{"formula": "iron diboride", "sg": "P63/mmc, No. 194", "xc": "optPBE-vdW", "N(E) within ~0.2 eV of E_F [states/eV per atom]": 0.463}
{"formula": "Sc2Se", "sg": "P-3m1, No. 164", "case": "P atom occupying a Se lattice site (P_{Se}), 1 in 9", "xc": "HSE06 hybrid DFT", "N(E) within ~0.4 eV of E_F [states/eV per atom]": 0.842}
{"formula": "AuLaO", "sg": "P4/nmm, No. 129", "case": "(101) surface, 3.5 Å film", "xc": "HSE12s", "EA [eV]": 2.27}
{"formula": "Sc3InN4", "sg": "Cmmm", "case": "Y substituting for Sc (site 3 of 3), 1 in 12", "xc": "HSE06 hybrid DFT", "computed largest spacing between adjacent energy levels near the Fermi level [eV]": 1.806, "computed HOMO-LUMO energy gap ΔE_HL [eV]": 1.806}